PBE0-D3(BJ)/SMD//B3LYP-D4 gives the aqueous oxidation of the Si-Si bond of SiF3-SiH2CH3 (a cluster model of carbon-doped silicon) by peracetic acid (3 further explicit waters, etchant at 1 mol/L, multistep oxidation) (remark: this method missed its lab check) a Gibbs free energy barrier at 25 °C (largest rise from the reactants or any preceding minimum) of 44.2 kJ mol⁻¹ and a log10(k_Eyring/s⁻¹) per bond at 25 °C with 1 mol/L etchant of 5.0.
rev-vdW-DF2 predicts that outward diffusion of O at the Ni/Si-terminated NiSi(010) surface (axes b < a < c, 1.7 O atoms/nm², from its most stable site 2.15 to 4.3 Å deep to that up to 2.15 Å deep) (remark: not checked against measurements; metastable, as a structure with a displaced host atom lies lower; the saddle leads to a state with a displaced host atom) has an Ea (overall, without ZPE) of 0.22 eV.
HSE06-D3//r2SCAN+rVV10 gives Zn(CH2CH3)2 on a clean GaP(110) slab (coverage 0.80 per nm², reacted: split into ZnC2H5 (on P) and C2H5 (on Ga), 1 Zn-C bond opened) (remark: the same calculation in r2SCAN+rVV10 missed its lab check; other products may be lower) a reactive chemisorption energy, gas-phase reference (negative = exothermic) of -1.99 eV.
r2SCAN+rVV10 gives a freestanding (101)-oriented tetragonal HfO2 (P42/nmc) thin film with a thickness of 6 cation layers (indexed on a 3.6 × 3.6 × 5.2 Å cell, 1×2 cell, bare, doped with 2 Y for Hf and 1 O vacancy per 89 Å² cell, dopants in the middle layers) (remark: not checked against measurements; the doped film is only metastable) an average change in bond vectors upon doping, cation layer 1 counted inward from the surface, mean over both sides of 0.18 Å, an average change in bond vectors upon doping, cation layer 2 counted inward from the surface, mean over both sides of 0.20 Å and an average change in bond vectors upon doping, cation layer 3 counted inward from the surface, mean over both sides of 0.24 Å.
PBEsol gives rutile-structured TiO2 with 2 gallium substituted for titanium and 1 missing oxygen atom per 8 formula units (lowest arrangement found, (101) film clamped to the lattice of RuO2, space group P1, the ideal rutile cell's axes) (remark: not checked against measurements; for one orientation of the dopants; the film keeps a shear from its dopants' order; undoped rutile TiO2 comes out much too soft; includes local shifts around the defects) a polarization estimated from nominal ionic charges of 11.5 μC cm⁻².
ωB97M-V//r2SCAN+rVV10 predicts that the ligand transfer F* + HCl → Cl* + HF, which hands Cl to a top In atom (originally bonded to 6 F) on InF3(01-12) slab (1.17 nm² cell) (remark: r2SCAN+rVV10 missed its lab check on barriers; a more strongly bound state lies off this path) has an overall barrier including desorption (largest rise from any state to a later one) of 0.60 eV.
r2SCAN gives AlSb (aluminum antimonide) (No. 216) (in tension along [100], other stresses relaxed) a transverse strain perpendicular to the loading direction and to [010] at 30% tensile strain of -5.6 %, a transverse strain perpendicular to the loading direction and to [010] at 32.5% tensile strain of -6.5 %, a transverse strain perpendicular to the loading direction and to [010] at 33.8% tensile strain of -6.8 % and a transverse strain perpendicular to the loading direction and to [010] at 35% tensile strain of -7.8 %.
r2SCAN+rVV10 gives the reaction CH3Cl(g) → CH3* + Cl* (dissociative adsorption) at two neighbouring atoms of a step's edge (bare C and bare C) on bilayer-stepped 4H-SiC(0001), otherwise H-saturated (2.62 nm² cell) a C–C distance for the bond formed in the reaction, in the product of 1.57 Å and a Cl-C internuclear distance across the new bond in the optimized product structure of 1.84 Å.
r2SCAN predicts that the 14 O atoms (those within 4 Å of the defect) at an O vacancy holding one H (charge -1; as H on metal; the missing O was bonded to 3 Ga; nearest metals Ga at 2.0 Å, Ga at 2.0 Å, Ga at 2.6 Å, Ga at 2.7 Å and Ga at 3.0 Å) in amorphous Ga2O3 (remark: not checked against measurements; a learned potential made the glass; metals trap two of the electrons; without the cell's charged background, about 0.2 eV higher per unit of positive charge) has a mean O 1s binding energy shift in the initial-state approximation, relative to the same atoms without the defect of -0.21 eV.
LC-ωPBE-D3(BJ)/SMD//B3LYP-D4 predicts that the aqueous cleavage of the Si-Si bond of SiH(SiH3)F-SiH3 (a cluster model of silicon) by acid hydrolysis with H3O⁺ (3 further explicit waters, etchant at 1 mol/L, an alternative to the lowest path found, direct path with no adduct) (remark: this method missed its lab check; probably too high, as the hydronium must stay beside the bond) has a Gibbs free energy barrier at 25 °C (largest rise from the reactants or any preceding minimum) of 172.4 kJ mol⁻¹.
r2SCAN gives interfacial In in the Mo(110)/SiO2(0001) coincidence interface (crystalline SiO2, α-quartz structure, O-terminated) (one solute atom per 1.19 nm², matched at 17:6 surface cells, rotated by 4.7°, SiO2 strained by -0.9% and -4.3%) (remark: not checked against measurements; an idealized interface, with no sites tried inside the SiO2; the partner has distorted; the conductor would break within itself first; the fracture surfaces are metastable; the bare oxygen-rich face may have a lower form) a surface segregation energy E_seg^surf relative to substitution in bulk Mo, solute on the Mo fracture surface (negative if bound) of -3.77 eV.
PW6B95-D3(BJ)//ωB97X-D3(BJ) gives the protonolysis reaction WH3F3(g) + H2(g) → WH4F2(g) + HF(g) (remark: the same calculation in ωB97M-V missed its lab check on transition metals' reaction enthalpies) a ΔH_rxn at 298 K of 110.1 kJ mol⁻¹.
PBEsol ΔSCF on HSE06 geometries gives an O atom (bonded to 2 Hf at 1.97 to 2.31 Å and 1 Zr at 2.16 Å; 3.5 Å from the defect's centre; 2.3 Å into the amorphous Hf0.5Zr0.5O2 from the SiO2/Hf0.5Zr0.5O2 interface nearest the channel's lower face) at interstitial H (charge -1; 4.4 Å into the amorphous Hf0.5Zr0.5O2 from the SiO2/Hf0.5Zr0.5O2 interface nearest the channel's lower face) in a stack of Si(001)/SiO2/Hf0.5Zr0.5O2 stack (remark: atoms' shifts narrowly missed their lab check; one small model of the interface; includes a wider rearrangement of the stack; includes this model's interface dipole; not converged with the cell's size) a ΔEB(O 1s) relative to the average inside the defect-free amorphous SiO2 on the upper channel surface of -1.91 eV and a ground-state part of the O 1s core-level binding-energy shift vs. the average line in defect-free a-SiO2 on the channel's upper face of -0.48 eV.
DD-r2SCAN gives a mercury-on-tin substitution (Hg_Sn) in rutile tin dioxide (net spin 1 μB at charge -1 and 0 μB at charge -2) (remark: such barriers missed their lab check, and real ones can be far lower) a classical barrier for electron capture at charge state -1 (configuration-coordinate diagram) of 0.05 eV, a Marcus barrier for electron capture in charge state -1 of 0.07 eV and a Marcus-theory energy barrier to hole capture, initial charge -2 of 0.93 eV.
r2SCAN+rVV10 gives a Pca2_1 Hf0.5Zr0.5O2(111) ferroelectric capacitor with Ir(111) electrodes under short-circuit boundary conditions (10 cation planes thick, ordered alloy, fcc Ir strained to fit the film, abrupt single-domain model, polarization counted from cubic fluorite) (remark: the same calculation in HSE06 missed its lab check) an electron barrier Φe at the interface with negative bound polarization charge of 2.16 eV, an electron barrier height for polarization directed toward the interface of 2.31 eV, a depth of the valence-band maximum below the electrode Fermi level (P away from the interface) of 2.42 eV and an EF − EV at the interface that the polarisation points towards of 2.28 eV.
optB88-vdW//rev-vdW-DF2 predicts that the conversion of adsorbed MoF5 and adsorbed SiI3 into adsorbed MoF4 and adsorbed SiFI3 on Si-terminated Mo5Si3(110) (remark: the same calculation in rev-vdW-DF2 missed its lab check) has a reaction barrier referenced to the separately adsorbed reactants of 0.93 eV.
HSE06 ΔSCF on r2SCAN geometries predicts that an O atom (neighbours Zn at 1.96 Å (which has 4 O), Zn at 1.96 Å (4 O), Zn at 1.98 Å (4 O), In at 2.14 Å (6 O); 2.92 Å from the defect) at an O vacancy holding one H (charge -1; as H on metal; the missing O was bonded to 2 In and 2 Zn; nearest metals Zn at 1.7 Å, Zn at 1.9 Å, In at 2.4 Å, Zn at 2.5 Å and Ga at 3.2 Å) in amorphous In-Ga-Zn-O (In:Ga:Zn = 3:1:1) (remark: not checked against measurements; a learned potential made the glass; it may ionize in a larger cell; metals trap two of the electrons, and in HSE06 such forms are almost never as stable as charge +1; includes a lasting rearrangement of the glass; without the cell's charged background, about 0.2 eV higher per unit of positive charge) has a ΔBE(O 1s) relative to the O mean in the defect-free film of 0.39 eV.
r2SCAN+rVV10 predicts that the band of the Si-O stretch of OH bonded to Si (one mode per cell) at the reacting site after the step Hf-O-H* + Ti(OMe)4 → Hf-O-Ti(OMe)3* + MeOH (earlier: HfCl4 binds at O-H and loses Cl as HCl, then H2O replaces the grafted group's Cl with OH, releasing HCl (three times)) on Q³ α-cristobalite SiO2(101) surface (4.9 SiOH nm⁻²) (1.6 nm² cell) (remark: the product may have lower forms) has a bond length averaged over the stretching bonds of 1.615 Å, a Cartesian force constant of the bonded pair projected onto the bond axis of 27.5 eV/Å² and a relative weight of the specified vibration in the band of 76 %.
r2SCAN on HSE06 geometries gives an yttrium-on-hafnium substitution complexed with an oxygen-site vacancy (Y_Hf–V_O) in o-hafnium oxide (No. 29) (charge 0, spin 1/2, on the O site with 3 Hf at a mean 2.10 Å, about C1 symmetry, nucleus: O with 3 Hf at 2.07 to 2.16 Å and 1 Y at 3.01 Å, 4.76 Å from the atom with the most spin) (remark: the electron may be partly the host's own; in a test radical the isotropic part was over 25% off the all-electron value) a ¹⁷O isotropic hyperfine coupling constant of -12.3 MHz and a ¹⁷O dipolar hyperfine coupling T (A∥ = a_iso + 2T) of -3.65 MHz.
ωB97M-V//ωB97X-D3(BJ) predicts that the gas-phase dissociation CoCp(NCMe)⁺ (rearranged) → Co(NCMe) + Cp⁺ (NCMe: acetonitrile) (remark: not checked against measurements; a ground state's spin is unsure; spin-contaminated) has an E_diss at 0 K of 6.36 eV.
HSE06 predicts that an antimony-on-indium substitution (Sb_In) in InP (indium phosphide) (net spin 1 μB at charge +1 and 0 μB at charge 0) (remark: such energies were too low in their lab check) has a vertical electron photoionization energy of the defect in charge state 0 of 0.38 eV, a vertical emission energy for radiative hole capture at charge state 0 of 0.97 eV and a vertical optical transition energy for hole ionization at q = +1 of 1.35 eV.
r2SCAN+rVV10 predicts that atomic N adsorbed on GaN(0001), with H on three in four of the top Ga atoms (coverage 0.95 per nm²) (remark: the slab has an unscreened polarization field; at best metastable, as a reacted form is lower in r2SCAN+rVV10; a bond of the surface opens) has a d_min(N_ads-Ga_surf) of 1.93 Å and a shortest adsorbate N–surface N bond length of 1.41 Å.
r2SCAN gives Au on Be's site in wurtzite BeO (P63mc) a net atomic charge of Au from Bader analysis, defect charge state +2 of 1.32 e, a net atomic charge of Au from Bader analysis, defect charge state +1 of 1.11 e, a net atomic charge of Au from Bader analysis, defect charge state 0 of 0.78 e, a net atomic charge of Au from Bader analysis, defect charge state -1 of 0.37 e and a net atomic charge of Au from Bader analysis, defect charge state -3 of -0.83 e.
r2SCAN with HSE06 band edges gives tantalum at an interstitial site (Ta_i) in ordered AlSb0.125As0.875 (No. 216) (an ordered alloy, in the growth that favours it most, with chemical potentials relative to the elements of -0.38 eV for Ta) (remark: a lower state may be missing; not checked against measurements) an E_form at the VBM (q = +2) of 1.98 eV, an E_form at the VBM (q = +1) of 2.88 eV, an E_form at the VBM (q = 0) of 4.25 eV, an E_form at the VBM (q = -1) of 6.21 eV and a defect formation energy E^f for a mid-gap Fermi level of 3.64 eV.
DD-PBE0 on r2SCAN geometries predicts that interstitially incorporated Co in amorphous TiSi2O6 (charge 0, mean over cells' lowest sites) (remark: not checked against measurements; a learned potential made the glass; charge or spin leaves the guest in some cells; this method may prefer other sites) has a solution energy (atomic Co reference) of -1.38 eV.
harmonic transition-state theory on r2SCAN+rVV10//rev-vdW-DF2 predicts that the reaction NH3* + Cl* → NH2* + HCl* on Al/Cu-terminated η2-CuAl(001) (axes b < c < a) (remark: the same calculation in rev-vdW-DF2 missed its lab check on barriers; a lower minimum lies just before the saddle) has a base-10 logarithm of the per-site forward rate constant in s⁻¹ at 200 °C and unit coverages of -7.1, a base-10 logarithm of the per-site forward rate constant in s⁻¹ at 300 °C and unit coverages of -3.7 and a base-10 logarithm of the per-site forward rate constant in s⁻¹ at 400 °C and unit coverages of -1.3.
HSE06 ΔSCF on r2SCAN+rVV10 geometries gives a Cl atom (bonded to Si; accepting an H bond from N; one of 2 alike) of intact adsorbed SiH2Cl2 on AlN(10-10) with 1 ML of OH on Al and 1 ML of H on N (1 ML = one per top-layer atom of that element) (coverage 1.08 per nm²) (remark: its lab check passed, but had no case like this; the surface is metastable, as it has a lower form) an EB(Cl 2p3/2) (adsorbate-free surface E_vac = 0, calibrated to one experimental line) of 203.12 eV.
HSE06 ΔSCF on r2SCAN+rVV10 geometries predicts that an Al atom (in C2H6Al; bonded to 2 C, and to 2 O of the surface) of the adsorbed product of the step O-H* + AlMe3 → O-AlMe2* + CH4 on hydroxylated α-Al2O3(0001) (15.3 bridging OH/nm²) (coverage 0.73 per nm²) (remark: not checked against measurements; the product may have lower forms) has an Al 2p3/2 BE shift from Al bound to 3 C in gas-phase TMA of -2.10 eV.
RPBE gives Zn diffusion along the Σ3(112)[1-10] symmetric tilt GB in bcc Mo (remark: the same calculation in r2SCAN missed its lab check) an E_seg relative to the most stable bulk Mo site (negative = bound) of -0.16 eV.
rev-vdW-DF2 on r2SCAN+rVV10 geometries gives one Zr atom on free-standing 1L 1H-MoS2 with a 21.8°-misoriented 5-7 tilt boundary with Mo-Mo bonds (remark: the same calculation in r2SCAN+rVV10 missed its lab check) a depth of the deepest binding site below the free-atom energy (positive if bound) of 6.86 eV, a penetration transition-state energy vs. free atom of -4.77 eV, an energy relative to an adatom on the pristine sheet at its deepest site of -3.46 eV and an energy of the penetration transition state referenced to the adatom on the pristine sheet of -1.36 eV.
r2SCAN+rVV10 predicts that the etch step HCl(g) → Cl (on 1 In) + H (on 1 As) (HCl splitting its H-Cl bond, starting over In and As) on bare InAs(110) (1.57 nm² cell) has a change in outward dipole moment per cell from the initial surface to the transition state of -0.09 e Å and a change Δp in the outward component of the cell's electric dipole moment from the starting surface to the final state with products adsorbed of -0.26 e Å.
binary-encounter-Bethe (BEB) theory on G0W0 levels//ωB97X-D3(BJ) predicts that gaseous MoCl4(NH2) (name: amidotetrachloromolybdenum) (remark: not checked against measurements) has an electron-impact ionization rate constant (Maxwellian EEDF, Te = 2 eV) of 4.8e-16 m³/s, an electron-impact ionization rate constant (Maxwellian EEDF, Te = 3 eV) of 4.3e-15 m³/s, an electron-impact ionization rate constant (Maxwellian EEDF, Te = 5 eV) of 3e-14 m³/s and an electron-impact ionization rate constant (Maxwellian EEDF, Te = 10 eV) of 1.6e-13 m³/s.